Simulation summary

With HSE06 on r2SCAN geometries, we obtain for the metal with the most spin at an O vacancy holding one H (charge 0; with one electron trapped on metals) in amorphous multicomponent oxide with In, Ga and Zn cations in a mole ratio of 1:2:1 (remark: not checked against measurements; a learned potential made the glass; this method's Ga and In couplings were 30 to 70% too small in two measured radicals; the isotropic part lacks core polarization; such forms are almost never the stable ones; some sites may ionize in a larger cell) an isotropic ⁶⁹Ga hyperfine coupling (highest of 5 sites where that is Ga) of 2580 MHz and a scatter (1σ) of the isotropic ⁶⁹Ga hyperfine coupling (over 5 sites where that is Ga) of 594 MHz.
With LAK on r2SCAN geometries, we obtain for a Ga atom (neighbours O at 1.82, 1.83 and 1.89 Å; nearest metal Ga at 2.89 Å; 1.87 Å from the defect) at an O vacancy (charge +1; the missing O was bonded to 3 Ga; nearest metals Ga at 1.7 Å, Ga at 1.9 Å, Ga at 2.6 Å, Zn at 3.4 Å and Ga at 3.4 Å) in amorphous multicomponent oxide with In, Ga and Zn cations in a mole ratio of 1:4:1 (remark: not checked against measurements; a learned potential made the glass; the isotropic part lacks core polarization; this form is never the stable one in HSE06) a ⁶⁹Ga isotropic HFC constant of 548 MHz, a smallest-magnitude principal component of the ⁶⁹Ga HFC tensor of 503 MHz, a ⁶⁹Ga hyperfine principal value (intermediate in magnitude) of 504 MHz and a principal value of A(⁶⁹Ga) with the largest magnitude of 638 MHz.
Calculations on a Ga atom (neighbours O at 1.85, 1.86, 1.99, 2.02 and 2.05 Å; nearest metal Ga at 2.72 Å; 2.43 Å from the defect) at an O vacancy (charge +1; the missing O was bonded to 2 Ga and 1 Zn; nearest metals Ga at 1.9 Å, Zn at 2.3 Å, Ga at 2.4 Å, Ga at 2.9 Å and Ga at 3.3 Å) in amorphous Ga-Zn-O with Ga:Zn = 2:1 with DFT-r2SCAN (remark: not checked against measurements; a learned potential made the glass; this method's Ga and In couplings were 30 to 70% too small in two measured radicals; the isotropic part lacks core polarization; this form is never the stable one in HSE06) yield a ⁶⁹Ga isotropic HFC constant of 49.8 MHz, a smallest-magnitude principal component of the ⁶⁹Ga HFC tensor of 46.8 MHz, a ⁶⁹Ga hyperfine principal value (intermediate in magnitude) of 46.8 MHz and a principal value of A(⁶⁹Ga) with the largest magnitude of 55.7 MHz.
With DFT-r2SCAN, we obtain for a Ga atom (neighbours O at 1.86, 1.86, 1.89 and 1.89 Å; H at 2.07 Å; nearest metal In at 2.98 Å; 2.07 Å from the defect) at interstitial H (charge 0; as H on metal; nearest metals Ga at 2.1 Å, Ga at 2.1 Å, Ga at 2.6 Å, Ga at 3.0 Å and Ga at 3.1 Å) in amorphous In-Ga oxide (In:Ga = 1:5) (remark: a learned potential made the glass; this method's Ga and In couplings were 30 to 70% too small in two measured radicals; the isotropic part lacks core polarization; this form is never the stable one in HSE06) a ⁶⁹Ga isotropic HFC constant of -138 MHz, a smallest-magnitude principal component of the ⁶⁹Ga HFC tensor of -128 MHz, a ⁶⁹Ga hyperfine principal value (intermediate in magnitude) of -142 MHz and a principal value of A(⁶⁹Ga) with the largest magnitude of -144 MHz.
With DFT-r2SCAN, we obtain for a Ga atom (neighbours O at 1.85, 1.86, 1.89, 1.95 and 2.31 Å; nearest metal Ga at 2.96 Å; 2.68 Å from the defect) at interstitial H (charge 0; as unbonded H; nearest metals Ga at 2.4 Å, Ga at 2.4 Å, Ga at 2.5 Å, Ga at 2.7 Å and Ga at 3.0 Å) in amorphous Ga2O3 (remark: a learned potential made the glass; this method's Ga and In couplings were 30 to 70% too small in two measured radicals; the isotropic part lacks core polarization; this form is never the stable one in HSE06) a ⁶⁹Ga isotropic HFC constant of -25.9 MHz, a smallest-magnitude principal component of the ⁶⁹Ga HFC tensor of -25.3 MHz, a ⁶⁹Ga hyperfine principal value (intermediate in magnitude) of -25.8 MHz and a principal value of A(⁶⁹Ga) with the largest magnitude of -26.7 MHz.
With DFT-r2SCAN, we obtain for a Ga atom (neighbours O at 1.81, 1.85 and 1.87 Å; nearest metal Ga at 3.10 Å; 1.8 Å from the defect) with the most spin in its sphere at an O vacancy (charge +1; the missing O was bonded to 1 In, 1 Ga and 2 Zn; nearest metals Ga at 1.8 Å, Zn at 2.1 Å, Zn at 2.1 Å, In at 2.7 Å and In at 3.2 Å) in amorphous InGaZnO4 (remark: not checked against measurements; a learned potential made the glass; this method's Ga and In couplings were 30 to 70% too small in two measured radicals; the isotropic part lacks core polarization; this form is never the stable one in HSE06) a ⁶⁹Ga isotropic HFC constant of 1215 MHz, a smallest-magnitude principal component of the ⁶⁹Ga HFC tensor of 1160 MHz, a ⁶⁹Ga hyperfine principal value (intermediate in magnitude) of 1163 MHz and a principal value of A(⁶⁹Ga) with the largest magnitude of 1322 MHz.
With HSE06 on r2SCAN geometries, we obtain for a Ga atom (neighbours O at 1.83, 1.93, 1.93, 2.00 and 2.09 Å; nearest metal In at 3.06 Å; 4.19 Å from the defect) at interstitial H (charge 0; as H on metal; nearest metals Zn at 1.7 Å, Ga at 1.9 Å, In at 2.9 Å, Ga at 3.1 Å and In at 3.1 Å) in amorphous multicomponent oxide with In, Ga and Zn cations in a mole ratio of 2:2:1 (remark: a learned potential made the glass; the structure isn't a minimum in HSE06; this method's Ga and In couplings were 30 to 70% too small in two measured radicals; the isotropic part lacks core polarization; this form is never the stable one in HSE06) a ⁶⁹Ga isotropic HFC constant of -30.3 MHz, a smallest-magnitude principal component of the ⁶⁹Ga HFC tensor of -28.6 MHz, a ⁶⁹Ga hyperfine principal value (intermediate in magnitude) of -31.0 MHz and a principal value of A(⁶⁹Ga) with the largest magnitude of -31.5 MHz.
With HSE06 on r2SCAN geometries, we obtain for a Ga atom (neighbours O at 1.79, 1.85 and 1.86 Å; nearest metal In at 2.93 Å; 1.66 Å from the defect) with the most spin in its sphere at an O vacancy (charge +1; the missing O was bonded to 2 In and 1 Ga; nearest metals Ga at 1.7 Å, In at 1.9 Å, In at 2.7 Å, Ga at 3.1 Å and Ga at 3.3 Å) in amorphous In-Ga oxide (In:Ga = 1:1) (remark: not checked against measurements; a learned potential made the glass; this method's Ga and In couplings were 30 to 70% too small in two measured radicals; the isotropic part lacks core polarization; this form is never the stable one in HSE06) a ⁶⁹Ga isotropic HFC constant of 1179 MHz, a smallest-magnitude principal component of the ⁶⁹Ga HFC tensor of 1116 MHz, a ⁶⁹Ga hyperfine principal value (intermediate in magnitude) of 1119 MHz and a principal value of A(⁶⁹Ga) with the largest magnitude of 1302 MHz.
With HSE06 on r2SCAN geometries, we obtain for a Ga atom (neighbours O at 1.85, 1.86, 1.86 and 1.91 Å; nearest metal In at 3.12 Å; 4.57 Å from the defect) at an O vacancy (charge +1; the missing O was bonded to 2 In and 2 Zn; nearest metals In at 2.0 Å, Zn at 2.1 Å, Zn at 2.3 Å, In at 2.8 Å and Zn at 3.2 Å) in amorphous In-Ga-Zn oxide (In:Ga:Zn = 1:3:2) (remark: not checked against measurements; a learned potential made the glass; this method's Ga and In couplings were 30 to 70% too small in two measured radicals; the isotropic part lacks core polarization; this form is never the stable one in HSE06) a ⁶⁹Ga isotropic HFC constant of 132 MHz, a smallest-magnitude principal component of the ⁶⁹Ga HFC tensor of 126 MHz, a ⁶⁹Ga hyperfine principal value (intermediate in magnitude) of 127 MHz and a principal value of A(⁶⁹Ga) with the largest magnitude of 142 MHz.
Calculations on a Ga atom (neighbours O at 1.81, 1.84, 1.86 and 1.94 Å; nearest metal Ga at 3.06 Å; 3.1 Å from the defect) at an O vacancy (charge +1; the missing O was bonded to 2 Ga and 2 Zn; nearest metals Ga at 2.0 Å, Ga at 2.1 Å, Zn at 2.5 Å, Zn at 2.7 Å and Ga at 3.1 Å) in amorphous Ga-Zn oxide (Ga:Zn = 5:1) with DFT-r2SCAN (remark: not checked against measurements; a learned potential made the glass; this method's Ga and In couplings were 30 to 70% too small in two measured radicals; the isotropic part lacks core polarization; this form is never the stable one in HSE06) yield a ⁶⁹Ga isotropic HFC constant of 139 MHz, a smallest-magnitude principal component of the ⁶⁹Ga HFC tensor of 137 MHz, a ⁶⁹Ga hyperfine principal value (intermediate in magnitude) of 137 MHz and a principal value of A(⁶⁹Ga) with the largest magnitude of 145 MHz.
Calculations on a Ga atom (neighbours O at 1.78, 1.86 and 1.88 Å; nearest metal Zn at 2.68 Å; 1.92 Å from the defect) with the most spin in its sphere at an O vacancy (charge +1; the missing O was bonded to 1 In, 1 Ga and 2 Zn; nearest metals Ga at 1.9 Å, Zn at 2.0 Å, Zn at 2.4 Å, In at 2.6 Å and In at 3.4 Å) in amorphous In-Ga-Zn oxide (In:Ga:Zn = 3:1:2) with DFT-r2SCAN (remark: not checked against measurements; a learned potential made the glass; this method's Ga and In couplings were 30 to 70% too small in two measured radicals; the isotropic part lacks core polarization; this form is never the stable one in HSE06) yield a ⁶⁹Ga isotropic HFC constant of 873 MHz, a smallest-magnitude principal component of the ⁶⁹Ga HFC tensor of 815 MHz, a ⁶⁹Ga hyperfine principal value (intermediate in magnitude) of 825 MHz and a principal value of A(⁶⁹Ga) with the largest magnitude of 978 MHz.
Calculations on a Ga atom (neighbours O at 1.85, 1.86 and 1.87 Å; nearest metal Zn at 2.56 Å; 2.63 Å from the defect) with the most spin in its sphere at an O vacancy holding one H (charge 0; as H on metal; the missing O was bonded to 1 Ga and 2 Zn; nearest metals Zn at 1.4 Å, Zn at 2.0 Å, Ga at 2.6 Å, Ga at 3.2 Å and Zn at 3.5 Å) in amorphous Ga-Zn oxide (Ga:Zn = 1:2) with HSE06 on r2SCAN geometries (remark: not checked against measurements; a learned potential made the glass; this method's Ga and In couplings were 30 to 70% too small in two measured radicals; the isotropic part lacks core polarization; this form is never the stable one in HSE06) yield a ⁶⁹Ga isotropic HFC constant of 1467 MHz, a smallest-magnitude principal component of the ⁶⁹Ga HFC tensor of 1394 MHz, a ⁶⁹Ga hyperfine principal value (intermediate in magnitude) of 1401 MHz and a principal value of A(⁶⁹Ga) with the largest magnitude of 1607 MHz.
With LAK on r2SCAN geometries, we obtain for a Ga atom (neighbours O at 1.81, 1.82, 1.85 and 1.91 Å; nearest metal Zn at 2.97 Å; 4.33 Å from the defect) at an O vacancy (charge +1; the missing O was bonded to 3 Ga; nearest metals Ga at 1.6 Å, Ga at 1.9 Å, Ga at 2.7 Å, Zn at 3.2 Å and Zn at 3.2 Å) in amorphous Ga-Zn-O with Ga:Zn = 1:1 (remark: not checked against measurements; a learned potential made the glass; the isotropic part lacks core polarization; this form is never the stable one in HSE06) a ⁶⁹Ga isotropic HFC constant of 22.6 MHz, a smallest-magnitude principal component of the ⁶⁹Ga HFC tensor of 20.0 MHz, a ⁶⁹Ga hyperfine principal value (intermediate in magnitude) of 20.8 MHz and a principal value of A(⁶⁹Ga) with the largest magnitude of 27.2 MHz.
Calculations on a Ga atom (neighbours O at 1.81, 1.86, 1.86 and 1.88 Å; nearest metal In at 3.02 Å; 4.84 Å from the defect) at an O vacancy holding two H (charge +1; as H2; the missing O was bonded to 1 In, 2 Ga and 1 Zn; nearest metals Ga at 2.1 Å, Ga at 2.3 Å, In at 2.4 Å, Zn at 2.8 Å and Ga at 3.4 Å) in amorphous multicomponent oxide with In, Ga and Zn cations in a mole ratio of 2:3:1 with HSE06 on r2SCAN geometries (remark: not checked against measurements; a learned potential made the glass; this method's Ga and In couplings were 30 to 70% too small in two measured radicals; the isotropic part lacks core polarization; this form is never the stable one in HSE06) yield a ⁶⁹Ga isotropic HFC constant of 83.0 MHz, a smallest-magnitude principal component of the ⁶⁹Ga HFC tensor of 79.0 MHz, a ⁶⁹Ga hyperfine principal value (intermediate in magnitude) of 80.0 MHz and a principal value of A(⁶⁹Ga) with the largest magnitude of 91.0 MHz.